missing O atom near the interface of amorphous Hf0.5Zr0.5O2 with amorphous SiO2, d = 0.3 Å from interface 1 into a-Hf0.5Zr0.5O2, first shell 1 Si / 1 Zr; HISS (remark: one site in one model; a lower structure may be missing; the same calculation in HSE06 missed its lab check); Fermi level above the amorphous Hf0.5Zr0.5O2 VBM at which charge states +2 and 0 have equal formation energy 3.82 eV